Computed values

r2SCAN gives the (10-10) surface of Zr6VGa2 [P-62m] (13.0 Å film) a WF of 3.46 eV. PBEsol predicts that intermetallic CaIrSn [#189] has a ΔHf of -0.54 eV atom⁻¹. HSE12s predicts that the intermetallic Sc3Au2Cu(1 1 0) surface [#123] (11.7 Å film) has a WF of 3.75 eV. PBEsol predicts that ordered AgTe0.5SSe0.5 [#36] has a hole effective mass (harmonic mean over directions) of 1.092 mₑ. DD-r2SCANH predicts that a Ta-for-Te substitution (Ta_Te) (3-fold site) in Ga2Te5 (gallium telluride) [#87] (1 in 20) has a net μ_spin per cell of 1 Bohr magnetons and a largest single-site spin moment (m_max) of 0.526 Bohr magnetons. PET-OMat-S (machine-learned potential) predicts that Ge substituting for As (site 3 of 3) in Ga8P5As3 [P1] (1 in 6) has a substitution energy E_sub of 1.06 eV. LDA gives a Se-for-Sb substitution (Se_Sb) (site 3 of 3) in ordered In0.2Ga0.8As0.4Sb0.6 [#160] (1 in 9) (remark: doubtful: it includes the strain energy of another functional's geometry) a substitution energy E_sub of -0.01 eV. AM05 gives an In-for-Zn substitution (In_Zn) in ordered Mg0.5Zn0.5S [#115] (1 in 8) a calculated largest Eg near the Fermi energy of 1.964 eV and a calculated HOMO-LUMO gap of 0.000 eV. MACE-MPA-0 (machine-learned potential) gives Sc5CoAg4 [P4/mmm] (remark: without LO-TO splitting) a highest Γ-point phonon frequency of 227 cm^-1. PBEsol+DMFT gives TiMn3 [P3m1] a largest local d moment surviving at long times in the paramagnet of 2.747 Bohr magnetons and a largest instantaneous d-shell moment m_inst of 3.149 Bohr magnetons. HSE06+D3(BJ) predicts that a sheet of TiV2Se6 (titanium vanadium selenide) [#12] (2 layers) (remark: doubtful: the cells may be in different spin or electronic states, so their differences needn't come from the stated change) has a net magnetic moment μ of 0.29 Bohr magnetons per atom. r2SCAN+D3(BJ)-ATM gives a Sn-for-Ge substitution (Sn_Ge) in Y5Ge3C [#193] (16.7% Sn) a density of states N(E) averaged over approximately EF ± 0.4 eV of 0.448 states/eV per atom. r2SCAN gives the (010) surface of LaYPt2 [Amm2] (7.6 Å film) a mean nearest-neighbour distance of 2.845 Å, a slab thickness between the outermost nuclei of 5.969 Å and a smallest interatomic separation of 2.786 Å. GAM predicts that a neutral V vacancy (site 2 of 4) in TiTa3V8 [P3m1] (36-atom cell) has a density of states N(E) averaged over approximately EF ± 0.4 eV of 1.333 states/eV per atom. PET-OMat-S (machine-learned potential) gives intermetallic FeCoNi [#62] a ΔHf of 0.00 eV atom⁻¹. HSE06 predicts that Ti6Ni2N (titanium nickel nitride) [#12] has a calculated electronic band gap of 0.00 eV.